otherwise H-covered GaN(0001), reaction GaCH3(g) + NH2* → NH(GaH(CH3))* (insertion in a surface bond) at a surface Ga atom, H on three top atoms in four, a neighbouring Ga bears H, 1.05 nm² cell
functional: HSE06-D3(BJ)//r2SCAN+rVV10
remark: not checked against measurements; a higher saddle may lie on the way; the surface rearranged as it relaxed
activation barrier (from the adsorbed state): 2.64 eV
transition-state energy (relative to the separated reactants): -0.47 eV
reverse barrier: 1.70 eV

the reaction SiFCH3* → CH3* + SiF* on Ru/Si-terminated CsCl-type RuSi(110)
functional: rev-vdW-DF2
remark: this method missed its lab check
activation barrier from the adsorbed reactant: 1.17 eV

α-cristobalite SiO2(101) with 4.9 single silanols per nm², F atom (bonded to Al) of intact adsorbed AlF3, coverage 0.61 per nm²
functional: HSE06 ΔSCF on r2SCAN+rVV10 geometries
remark: its lab check passed, but had no case like this
core-level F 1s binding energy (from the vacuum level of the adsorbate-free surface, calibrated to one measured line): 691.06 eV

GaAs, Se_As center, N_defect = 1e20 cm^-3, charge state +1, free-carrier scattering omitted
functional: PBEsol (partly with r2SCAN force constants) + T-matrix and Boltzmann transport
remark: the same calculation in r2SCAN missed its lab check on dopants that give free carriers; the defect's scattering is probably a little low
mean phonon-defect scattering rate from the force-constant change alone (0.5 THz): 0.0030 ns⁻¹
mean phonon-defect scattering rate from the force-constant change alone (1 THz): 0.071 ns⁻¹
mean phonon-defect scattering rate from the force-constant change alone (1.5 THz): 1.1 ns⁻¹
mean phonon-defect scattering rate from the force-constant change alone (2 THz): 6.1 ns⁻¹
mean phonon-defect scattering rate from the force-constant change alone (3 THz): 3.3 ns⁻¹
mean phonon-defect scattering rate from the force-constant change alone (4 THz): 5.2 ns⁻¹

4H-SiC, B_Si-B_Si, most stable geometry for each charge state
functional: DD-r2SCAN
remark: the pair may not be bound; not checked against measurements
lowest principal value of the elastic dipole (positive if it expands the crystal) (charge -2, Fermi level at the valence band top): -20.3 eV
middle principal value of the elastic dipole (positive if it expands the crystal) (charge -2, Fermi level at the valence band top): -19.8 eV
highest principal value of the elastic dipole (positive if it expands the crystal) (charge -2, Fermi level at the valence band top): -11.2 eV

bare Cu(111) surface, reaction HfCp(NMe2)3 → C11H22HfN3* + H* (by C-H scission; HfCp(NMe2)3 = (cyclopentadienyl)tris(dimethylamido)hafnium) at a full inhibitor layer of butylphosphonic acid (bound by BuPO3H2 → PC4H10O3* + ½ H2; 5.4 per nm²), less one molecule per cell,, 1.48 nm² surface unit cell, gas-phase pressure of 10 Pa
functional: transition-state theory on optB88-vdW//r2SCAN+rVV10
remark: not checked against measurements; a surface atom is drawn up, over an unknown barrier; from a constrained structure, not a true saddle; the inhibitors move aside, over an unknown barrier; the reference layer relaxed to a lower form; with estimated vibrations
log10 of the rate constant of the reaction from the adsorbed state in s⁻¹ (250 °C): -11.5

Ir(111) with a quarter monolayer of O adsorbed at fcc hollows in a (2×2) pattern, N atom (bonded to 2 C and Ti; one of 2 alike) of intact adsorbed Ti(NMe2)4, surface coverage 0.98 nm⁻²
functional: RPBE ΔSCF on r2SCAN+rVV10 geometries
remark: its lab check passed, but had no case like this; partly dissociated, with a bond stretched by over 18%
core-level N 1s binding energy (from the Fermi level, calibrated to one measured line): 397.51 eV

amorphous mixed oxide of indium, gallium and zinc in the atomic proportions 4:2:3, Ga atom (bonded to 4 O at 1.84 to 1.88 Å), defect-free, melt-quenched sample 3
functional: HSE06 on r2SCAN geometries
remark: such values missed their lab check; a learned potential made the glass
quadrupole coupling C_Q of ⁷¹Ga: 18.4 MHz

reaction HfF₄(CO)(g) + e⁻ → HfF₃(CO)⁻(g) + F(g)
functional: B2GP-PLYP-D3(BJ)//ωB97X-D3(BJ)
remark: not checked against measurements
thermochemical threshold energy at 0 K: 5.16 eV

an isolated pair of neutral Cu and Pd atoms, lowest electronic state found, classical scattering by the repulsive part of the potential, by centre-of-mass energy
functional: scalar-relativistic r2SCAN
remark: not checked against measurements
momentum-transfer cross section (at 100 eV): 4.08 Å²
momentum-transfer cross section (at 300 eV): 2.58 Å²
momentum-transfer cross section (at 1000 eV): 1.42 Å²
momentum-transfer cross section (at 3000 eV): 0.780 Å²

Rh in Fm-3m, cubic, La solute
functional: PBEsol on r2SCAN geometries
remark: the same calculation in r2SCAN missed its lab check on differences between solutes
equilibrium activation energy of diffusion by vacancies, from its most stable site: 3.13 eV

alpha-Al₂O₃, Ge_Al-Hᵢ, charge -1, spin 1/2, about C3 symmetry, nucleus: O with 4 Al at 1.88 to 1.99 Å and 1 H at 2.05 Å, 3.1 Å from the atom with the most spin, mean of 3 alike
functional: PBEsol on HSE06 geometries
isotropic ¹⁷O hyperfine coupling a: -7.29 MHz
axial ¹⁷O hyperfine coupling b (A∥ = a + 2b): -1.93 MHz
quadrupole coupling eQVzz/h of ¹⁷O: 2.49 MHz
net spin on the atom (in its Voronoi cell): 0.011 electrons

ZrO₂/SiO₂/Si(001) stack, interface 2, the first interface of SiO2 with ZrO2
functional: HSE06 hybrid DFT
remark: one small model of the interface; this method missed its lab check
valence band offset (VBM of amorphous SiO2 less that of amorphous ZrO2): -0.38 eV
conduction band offset (CBM of amorphous ZrO2 less that of amorphous SiO2): -2.03 eV

amorphous Si₃N₄ slab bearing 4.3 NH₂ and 4.3 NH per square nanometer of surface, etch step (*N)2SiF2 + H2O(g) → (*N)SiF2(OH) + *NH (H2O breaking the Si-N back bond; once the site has reacted with 1 HF), cleavage of the 1.73 Å bond of the Si initially coordinated by F at 1.59 and 1.61 Å and N at 1.73 and 1.75 Å, cell area 1.16 nm²
functional: HSE06-D3(BJ)//r2SCAN+rVV10
remark: one patch of a glass that a learned potential made; one site of one small amorphous model; the surface is metastable, as it has a lower form
calculated gap of the thin slab with its surface states (before the step): 4.71 eV
highest occupied level of the slab (before the step, relative to vacuum): -5.53 eV
lowest unoccupied level of the slab (before the step, relative to vacuum): -0.82 eV
calculated gap of the thin slab with its surface states (at the transition state): 4.65 eV

6.25% Ge-substituted monoclinic ZrO₂, P21/c, with dopant layers occupying successive neighbouring cation planes perpendicular to c of the polar phase, Zr₃₀Ge₂O₆₄ periodic cell, no epitaxial constraint, relaxed lattice
functional: r2SCAN+rVV10
remark: not checked against measurements
energy relative to the polar Pca21 phase: -29.0 meV per formula unit

amorphous Ga-Zn-O with Ga:Zn = 1:5, H atom (neighbours Zn at 1.82 Å (which has 2 O), Zn at 1.83 Å (3 O), Zn at 1.86 Å (3 O); nearest O at 2.83 and 2.91 Å) at an O vacancy holding one H (charge 0; as H on metal; the missing O was bonded to 4 Zn; nearest metals Zn at 1.8 Å, Zn at 1.8 Å, Zn at 2.2 Å, Zn at 2.7 Å and Zn at 3.3 Å)
functional: LAK on r2SCAN geometries
remark: not checked against measurements; a learned potential made the glass; it may ionize in a larger cell; this form is never the stable one in HSE06
isotropic ¹H hyperfine coupling: 9.7 MHz
principal ¹H hyperfine value (smallest in size): 8.3 MHz
principal ¹H hyperfine value (middle in size): 8.7 MHz
principal ¹H hyperfine value (largest in size): 12.2 MHz